Calculated properties

When interstitial O near the interface of amorphous HfO2 on amorphous Al2O3 (3.2 Å into the amorphous HfO2 from interface 2, bonded to 1 Al + 1 Hf + 1 O at charge +2, bonded to 1 Al + 2 Hf at charge -2, Fermi level at the VBM of amorphous HfO2, against O2 molecules) is calculated with r2SCAN (remark: one site in one model; its depth differs with its charge; not checked against measurements), the formation energy of the -2 charge state is 2.70 eV.

We ran HSE06 ΔSCF on r2SCAN+rVV10 geometries on a surface Zn atom (bonded to 3 O, and to C of the adsorbate; 1.0 Å below the adsorbate-free surface's top heavy atom) beside reacted AlMe3 (split into C2H6Al (on O) and CH3 (on Zn)) on hydroxylated (0001) slab of wurtzite ZnO (bridging OH: 5.6 nm⁻²) (adsorbed at an areal density of 0.92/nm²) (remark: its lab check passed, but had no case like this; the slab has an unscreened polarization field; the slab's own field lowers the top's lines by roughly 0.2 eV against the substrate's; its calibration, in a metal, may not carry over; other products may be lower) and found that its Zn 2p3/2 binding energy (referenced to the vacuum level of the adsorbate-free surface, calibrated to one measured line) is 1023.72 eV.